{"formula": "ZnB₁₂O₁₄(OH)₁₀", "sg": "P2₁/c, no. 14", "case": "on the r2SCAN+rVV10 structure", "xc": "PBE0", "calculated energy band gap [eV]": 8.70}
{"formula": "NaCl-type LaN", "xc": "optB88-vdW", "calculated energy band gap [eV]": 0.00}
{"formula": "Y₃Ga₅O₁₂ garnet", "xc": "HSE06+D3", "calculated energy band gap [eV]": 5.52, "measured": "band gap = 6.6 eV (garnet, 298 K)"}
{"formula": "sursassite Mn₂Al₃Si₃O₁₁(OH)₃", "xc": "PBE0", "calculated energy band gap [eV]": 5.94}